Computed values

methylated amorphous SiO2 model of SiOCH (2.8 × 10¹⁴ Si-CH3/cm², 1.4 × 10¹⁴ OH/cm²) following chemisorption by O-H* + MoOF4 → O-MoOF3* + HF, H2 adsorbed, 1.45 nm² supercell
functional: rev-vdW-DF2//r²SCAN+rVV10
remark: not checked against measurements; one patch of a glass that a learned potential made; the reference surface relaxed to a lower form; the slab may have a lower form
E_ads of the molecule (negative = bound): -0.11 eV